Simulation summary

Mo2Al2C (P63/mmc) by DFT (r2SCAN) -> density 5.910 g cm⁻³, average distance from each atom to its closest neighbor 2.309 Å, unit-cell parameter a 3.005 Å, c 18.54 Å, ⟨d⟩ from the Al site to its 10 NNs 2.885 Å